According to PET-OMat-S (machine-learned potential), NaLi5S6 (Amm2) has a maximum zone-centre phonon frequency ω_max of the modelled cell of 453.6 cm-1.

According to LDA, tetragonal ordered Si0.25Ge0.75 (P-4m2) has a maximum zone-centre phonon frequency ω_max of the modelled cell of 399.4 cm-1 and an alloy formation energy referenced to the Fd-3m phases of germanium and silicon of 12.75 meV/atom.

At the GGA-PBEsol level, B3 aluminum arsenide shows a maximum zone-centre phonon frequency ω_max of the modelled cell of 382.7 cm-1.

At the rVV10 level, monoclinic SnSeS (P2/m) shows a maximum zone-centre phonon frequency ω_max of the modelled cell of 281.2 cm-1 and a formation energy referenced to the P-3m1 phases of SnS2 and SnSe2 of 6.659 meV/atom.

According to GGA-PBE, cubic Na-Cd-Ga compound NaCdGa2 (Fm-3m) has a maximum zone-centre phonon frequency ω_max of the modelled cell of 184.3 cm-1 and an isotropic Poisson ratio (VRH) of 0.412.

At the LDA level, AuCu3-type LaBi3 shows a maximum zone-centre phonon frequency ω_max of the modelled cell of 100.6 cm-1.

At the Stillinger-Weber (force field) level, a free-standing 2D crystal of MoSeTe shows a maximum zone-centre phonon frequency ω_max of the modelled cell of 378.9 cm-1.

According to PBEsol+D3, tetragonal Li2CuAgS2 (lithium copper silver sulfide) (P-4m2) has a maximum zone-centre phonon frequency ω_max of the modelled cell of 455.7 cm-1 and a formation energy referenced to the P42/mmc phases of LiCuS and LiAgS of -5.187 meV/atom.